DFT results

We ran r2SCAN meta-GGA on an O atom (bonded to 1 In and 2 Ga; 3.28 Å from the defect) at interstitial H (charge -1; as a hydroxyl; nearest metals Ga at 2.5 Å, In at 2.6 Å, In at 2.9 Å, Ga at 2.9 Å and In at 3.0 Å) in amorphous InGaZnO4 of low density (5.24 g/cm³) (remark: not checked against measurements; a learned potential made the glass; metals trap two of the electrons, and in HSE06 such forms are almost never as stable as charge +1; includes a lasting rearrangement of the glass; without the cell's charged background, about 0.2 eV higher per unit of positive charge; with the core hole its sign may differ) and found that its O 1s XPS binding energy shift (initial-state approximation) referenced to the mean of all O sites in the defect-free film is 0.43 eV and its O 1s BE shift (initial state only, same atom, defective minus pristine) is 0.03 eV.